DFT results

Crystal, Symmetry, System, Method, Stiffness matrix element C33 [GPa], Stiffness matrix element C44 [GPa], Hill-averaged Poisson ratio, Polycrystalline longitudinal sound velocity [km s⁻¹], Transverse sound velocity vt of the polycrystalline aggregate [km s⁻¹], Debye temperature from elastic constants [K]
Cd6Ni intermetallic, R-3, -, HSE06, 119.4, 8.51, 0.429, 2.994, 1.059, 133.3
strontium lead magnesium hydride (SrPbMgH6), P3m1, using the BaSrMgH6 cell parameters, HSE06, 40.16, 9.90, 0.204, 3.028, 1.846, 257.7